NaCu3TiSe4 (space group P-43m), temperature: 300 by Boltzmann equation in PET-MAD, on a structure that the potential relaxed and DFT didn't → mean lattice thermal conductivity at 300 K by the Boltzmann equation in a learned potential 1.77 W/(m K), lattice thermal conductivity in its best direction at 300 K by the Boltzmann equation in a learned potential 1.77 W/(m K), lattice thermal conductivity in its worst direction at 300 K by the Boltzmann equation in a learned potential 1.77 W/(m K), ratio of the best direction's lattice thermal conductivity to the worst's at 300 K by the Boltzmann equation in a learned potential 1.00, mean lattice thermal conductivity with one isotope of each element at 300 K by the Boltzmann equation in a learned potential 1.79 W/(m K), mean width of the phonons, as a share of their frequency, at 300 K by the Boltzmann equation in a learned potential 3.44 %
GeSi2As3 (space group C2/m) by r²SCAN+rVV10 → density 4.22 g/cm³, energy above competing phases -1 meV/atom, cohesive energy 3.91 eV/atom
SrLaSe2 (space group P4/mmm) by DFT (r2SCAN) → density 5.45 g/cm³, energy above competing phases 39 meV/atom, cohesive energy 4.97 eV/atom, states at Fermi level 0.37 per eV per atom
Cu2ZnGaSi2P3S3 (space group P2), (010) surface by r²SCAN+rVV10 → surface energy 1.1 J/m²
Mg7CrS8 (space group I4/mmm) by DFT (r2SCAN) → shear modulus 55 GPa, Young's modulus 135 GPa
SrAl2O(BO3)2 (space group P312) by r²SCAN, of the electrons alone, at long wavelengths → birefringence 0.066, refractive index 1.537
AgGaAl4 (space group Cmcm) by optB86b-vdW → formation energy 0.0 eV per atom
CaNiCo2O6 (space group Cm), temperature: 300 by Boltzmann equation in the hybrid HSE06 → mean lattice thermal conductivity in HSE06 at 300 K 39.7 W/(m K), lattice thermal conductivity in its worst direction at 300 K by the Boltzmann equation in HSE06 11.04 W/(m K), ratio of the best direction's lattice thermal conductivity to the worst's at 300 K by the Boltzmann equation in HSE06 5.10, mean width of the phonons, as a share of their frequency, at 300 K by the Boltzmann equation in HSE06 0.40 %, share of the lattice thermal conductivity that is tunnelling between modes at 300 K by the Boltzmann equation in HSE06 1.00 %